Compound  Symmetry  System  Theory  Remark  Surface energy per unit area [J m⁻²]
InBP₂  P3m1  (11-20) face, 7.2 Å thick layer  DFT (PBEsol)  -  0.18
α-LiFeO2-type lithium indate  -  (110) face, 7.7 Å thick layer  TPSS  doubtful: it includes the strain energy of another functional's geometry  1.49
Cd3SSeTe  Imm2  (100) surface, 8.9 Å film  MACE-MPA-0 (machine-learned potential)  -  0.22
AuLi₂P  P6₃/mmc  (0001) face, 7.8 Å thick layer  PET-OMat-S (machine-learned potential)  -  0.38
ordered HgS₀.₅Te₀.₅  R3m  (11-20) face, 6.6 Å thick layer  PET-MAD-S 1.6 (machine-learned potential)  -  0.18
Mo₂WTa  Cmm2  (010) face, 9.1 Å thick layer  r2SCAN+SOC  doubtful: it includes the strain energy of another functional's geometry  3.06
ordered Mg₀.₅Zn₀.₅O  P3m1  (11-20) face, 6.5 Å thick layer  DFT (PBEsol)  -  1.23
ordered AlP₀.₅As₀.₅  Pmn2₁  (100) face, 9.9 Å thick layer  DFT (PBEsol)  -  0.89
VScGe₄  F222  (110) face, 8.8 Å thick layer  MACE-MPA-0 (machine-learned potential)  -  1.14
KMgNiO6I  P312  (11-20) surface, 10.4 Å film  PET-OMat-S (machine-learned potential)  -  0.98
ordered TiSi₀.₅Ge₀.₅  C2/m  (010) face, 7.3 Å thick layer  DFT (r2SCAN)  -  1.69
ZrHfSi2  P21/m  (010) surface, 7.5 Å film  DFT (PBEsol)  -  2.08
WMo  Cmmm  (010) surface, 4.4 Å film  SevenNet-0 (machine-learned potential)  -  2.75
AlGaNAs  R3m  (11-20) face, 3.6 Å thick layer  r2SCAN+rVV10  doubtful: it includes the strain energy of another functional's geometry  0.38
Re₂MoTi  Fm-3m  (110) face, 8.8 Å thick layer  PET-OMat-S (machine-learned potential)  -  2.92
Ga3PAs2  Pmn21  (100) surface, 7.9 Å film  PBEsol+D3(BJ)  doubtful: it includes the strain energy of another functional's geometry  1.03